DFT results

Compound; Symmetry; System; measured; Theory; Remark; Result
KMg4Sb3; No. 166; -; -; PET-MAD-S 1.6 (machine-learned potential); -; formation energy -0.6 eV atom⁻¹
Ga5InSSe5; No. 8; -; -; LDA; -; theoretical minimum vertical band gap 0.697 eV
CuV3; No. 65; -; -; PET-OMAD-S (machine-learned potential); -; formation energy 0.0 eV atom⁻¹
AlPOSe3; P1; -; -; r2SCAN+D3(BJ); doubtful: it includes the strain energy of another functional's geometry; formation energy -1.0 eV atom⁻¹
CaF6NaY; No. 143; -; -; HISS; without LO-TO splitting; highest Γ-point phonon frequency 437 cm⁻¹
Pb3SeSn2Te4; No. 166; +0.8% biaxial strain in the (11-20) plane; -; PBEsol; -; theoretical minimum vertical band gap 0.250 eV
BaAu2HfSe3S; P1; on the lattice of BaAg2HfSe3S; -; PBEsol; -; "mean distance to the closest neighbouring atom 2.538 Å; mean first-shell distance ⟨R⟩ for the Au site 2.799 Å"
AlGe2Sb; No. 122; +0.8% biaxial strain in the (001) plane; -; HISS; -; "theoretical minimum vertical band gap 1.051 eV; elastic strain energy 1.180 meV/atom; mean in-plane stress (negative in compression) 0.897 GPa"
CuNiRhZr; No. 47; -; -; r2SCAN; without LO-TO splitting; highest Γ-point phonon frequency 239 cm⁻¹
Zr2Pt2GaSb; I-42d; -; -; r2SCAN; without LO-TO splitting; highest Γ-point phonon frequency 236 cm⁻¹
Ni3Pt; No. 166; -; Ni0.75Pt0.25 (alloy): saturation moment per atom = 0.44 μB; HSE12; -; net spin moment 0.9 μ_B/atom
NbO3Rb; No. 160; on the lattice of KNbO3; -; GLLB-SC; -; theoretical band gap 4.5 eV